Compound, Symmetry, Theory, Result, experiment
Mg₂ZnCd₃Se₃Te₃, "Cm, #8", PET-MAD-S 1.6 (machine-learned potential), shear modulus (Hill average) 16.89 GPa; Young's modulus (Hill average) 44.74 GPa; highest zone-centre vibration of the computed cell 255.8 cm⁻¹; energy of mixing from MgCdSeTe and ZnCdSeTe in the R3m structure 1.608 meV/atom; Poisson's ratio (Hill average) 0.325; longitudinal speed of sound in a polycrystal 3.631 km/s, -
La₂Sc₂Ge₂N, "I4/mmm, #139", PET-MAD-S 1.6 (machine-learned potential), shear modulus (Hill average) 41.75 GPa; Young's modulus (Hill average) 102.6 GPa; elastic constant C11 141.2 GPa; elastic constant C12 49.64 GPa; elastic constant C13 29.16 GPa; elastic constant C33 89.75 GPa, -
Hg6SSe2Te3, P3m1, DFT (PBEsol), shear modulus (Hill average) 13.14 GPa; Young's modulus (Hill average) 35.98 GPa; elastic constant C11 63.61 GPa; elastic constant C12 40.04 GPa; elastic constant C13 32.42 GPa; elastic constant C33 76.98 GPa, -
Ba₂SnPbO₆, "C2/m, #12", MACE-MPA-0 (machine-learned potential), shear modulus (Hill average) 45.50 GPa; Young's modulus (Hill average) 120.9 GPa; highest zone-centre vibration of the computed cell 637.8 cm⁻¹; Poisson's ratio (Hill average) 0.329; longitudinal speed of sound in a polycrystal 4.890 km/s; transverse speed of sound in a polycrystal 2.471 km/s, -
PtNiGeSi, "Pmn2₁, #31", MACE-MPA-0 (machine-learned potential), shear modulus (Hill average) 54.06 GPa; Young's modulus (Hill average) 144.2 GPa; Poisson's ratio (Hill average) 0.334; longitudinal speed of sound in a polycrystal 4.640 km/s; transverse speed of sound in a polycrystal 2.318 km/s; elastic Debye temperature 316.6 K, -
BaAg2SnTe4, I222, optB88-vdW, shear modulus (Hill average) 10.54 GPa; Young's modulus (Hill average) 27.82 GPa; Poisson's ratio (Hill average) 0.319; longitudinal speed of sound in a polycrystal 2.626 km/s; transverse speed of sound in a polycrystal 1.354 km/s; elastic Debye temperature 137.4 K, -
BaAu₂Si, "Pmmn, #59", SevenNet-l3i5 (machine-learned potential), shear modulus (Hill average) 12.57 GPa; Young's modulus (Hill average) 34.75 GPa; Poisson's ratio (Hill average) 0.383; longitudinal speed of sound in a polycrystal 2.715 km/s; transverse speed of sound in a polycrystal 1.183 km/s; elastic Debye temperature 134.5 K, -
GeSiN2O, Cc, PET-OMAD-S (machine-learned potential), shear modulus (Hill average) 82.28 GPa; Young's modulus (Hill average) 201.6 GPa; Poisson's ratio (Hill average) 0.225; longitudinal speed of sound in a polycrystal 7.886 km/s; transverse speed of sound in a polycrystal 4.697 km/s; elastic Debye temperature 660.3 K, -
NaAl₂S₃I, "Cm, #8", DFT (PBEsol), shear modulus (Hill average) 6.90 GPa; Young's modulus (Hill average) 19.00 GPa; Poisson's ratio (Hill average) 0.377; longitudinal speed of sound in a polycrystal 3.581 km/s; transverse speed of sound in a polycrystal 1.593 km/s, -
Cd₂Hg₄SeS₅, "Cm, #8", DFT (PBEsol), shear modulus (Hill average) 15.66 GPa; Young's modulus (Hill average) 43.12 GPa; highest zone-centre vibration of the computed cell 285.2 cm⁻¹; energy of mixing from CdHg2S3 and CdHg2Se3 in the Cmc21 structure 3.871 meV/atom; Poisson's ratio (Hill average) 0.377; longitudinal speed of sound in a polycrystal 3.409 km/s, -
Ac₄N₂S₃, "C2/m, #12", DFT (PBEsol), shear modulus (Hill average) 27.85 GPa; Young's modulus (Hill average) 71.61 GPa; Poisson's ratio (Hill average) 0.286; longitudinal speed of sound in a polycrystal 3.639 km/s; transverse speed of sound in a polycrystal 1.993 km/s, -
GaP, "Cmc2₁, #36", DFT (PBEsol), shear modulus (Hill average) 52.57 GPa; Young's modulus (Hill average) 130.5 GPa; highest zone-centre vibration of the computed cell 365.8 cm⁻¹; Poisson's ratio (Hill average) 0.242; longitudinal speed of sound in a polycrystal 6.088 km/s; transverse speed of sound in a polycrystal 3.554 km/s, "GaP (F-43m): shear modulus 56 GPa (polycrystal, 298 K), Young's modulus 140 GPa, Poisson's ratio 0.31 (single crystal), longitudinal speed of sound 6.32 km/s (298 K), transverse speed of sound 3.75 km/s"
ZnCdHg₂SeS₂Te, "Pm, #6", PET-OMat-S (machine-learned potential), shear modulus (Hill average) 15.74 GPa; Young's modulus (Hill average) 42.37 GPa; highest zone-centre vibration of the computed cell 248.9 cm⁻¹; energy of mixing from Cd2Hg2SeS2Te and Zn2Hg2SeS2Te in the Pm structure 1.487 meV/atom; Poisson's ratio (Hill average) 0.346; longitudinal speed of sound in a polycrystal 3.266 km/s, -
Na₂LaBiTe₃S, "Pm, #6", PET-OMat-S (machine-learned potential), shear modulus (Hill average) 13.66 GPa; Young's modulus (Hill average) 34.81 GPa; highest zone-centre vibration of the computed cell 206.8 cm⁻¹; energy of mixing from Na2LaBiTe4 and Na2LaBiS4 in the P2/m structure 3.363 meV/atom; Poisson's ratio (Hill average) 0.274; longitudinal speed of sound in a polycrystal 2.906 km/s, -
Cr₃N₂, "R3̄m, #166", PET-OMat-S (machine-learned potential), shear modulus (Hill average) 18.96 GPa; Young's modulus (Hill average) 54.42 GPa; elastic constant C11 191.0 GPa; elastic constant C12 109.2 GPa; elastic constant C13 112.5 GPa; elastic constant C33 200.5 GPa, -
Rb₄AuBr₃, "Cmmm, #65", GAM, shear modulus (Hill average) 6.34 GPa; Young's modulus (Hill average) 16.32 GPa; Poisson's ratio (Hill average) 0.287; longitudinal speed of sound in a polycrystal 2.396 km/s; transverse speed of sound in a polycrystal 1.309 km/s, -
Nb₆PtAg, "Pm3̄, #200", PET-OMAD-S (machine-learned potential), shear modulus (Hill average) 61.45 GPa; Young's modulus (Hill average) 165.5 GPa; elastic constant C11 312.3 GPa; elastic constant C12 113.6 GPa; elastic constant C44 44.09 GPa; Poisson's ratio (Hill average) 0.347, -
Sn₃STe₂, "Cm, #8", PET-OMat-S (machine-learned potential), shear modulus (Hill average) 15.42 GPa; Young's modulus (Hill average) 39.35 GPa; Poisson's ratio (Hill average) 0.276; longitudinal speed of sound in a polycrystal 2.921 km/s; transverse speed of sound in a polycrystal 1.625 km/s; elastic Debye temperature 172.4 K, -
SnPbSi₆, "P4̄2m, #111", PET-OMAD-S (machine-learned potential), shear modulus (Hill average) 31.65 GPa; Young's modulus (Hill average) 82.35 GPa; elastic constant C11 97.83 GPa; elastic constant C12 57.41 GPa; elastic constant C13 52.61 GPa; elastic constant C33 99.25 GPa, -
MgSnN2, P3m1, PET-OMAD-S (machine-learned potential), shear modulus (Hill average) 59.60 GPa; Young's modulus (Hill average) 153.7 GPa; elastic constant C11 221.5 GPa; elastic constant C12 96.21 GPa; elastic constant C13 65.23 GPa; elastic constant C33 203.7 GPa, -
FeNi₅Ga₂, "I4/mmm, #139", PET-OMat-S (machine-learned potential), shear modulus (Hill average) 66.93 GPa; Young's modulus (Hill average) 175.7 GPa; highest zone-centre vibration of the computed cell 289.9 cm⁻¹; Poisson's ratio (Hill average) 0.312; longitudinal speed of sound in a polycrystal 5.296 km/s; transverse speed of sound in a polycrystal 2.766 km/s, -
Al₄NP₂Sb, "P3m1, #156", PET-OMat-S (machine-learned potential), shear modulus (Hill average) 24.43 GPa; Young's modulus (Hill average) 66.36 GPa; elastic constant C11 97.47 GPa; elastic constant C12 69.50 GPa; elastic constant C13 53.27 GPa; elastic constant C33 165.1 GPa, -
W₂Pt₃, "I4/mmm, #139", PET-OMat-S (machine-learned potential), shear modulus (Hill average) 107.7 GPa; Young's modulus (Hill average) 283.6 GPa; elastic constant C11 465.8 GPa; elastic constant C12 103.7 GPa; elastic constant C13 198.8 GPa; elastic constant C33 383.1 GPa, -
SrB₂C₂, "I4/mcm, #140", DFT (PBEsol), shear modulus (Hill average) 96.36 GPa; Young's modulus (Hill average) 233.3 GPa; elastic constant C11 382.6 GPa; elastic constant C12 195.9 GPa; elastic constant C13 25.51 GPa, -